Calculated properties

1. Sc5Rh3 (#193): r2SCAN volume per atom 18.8 Å^3/atom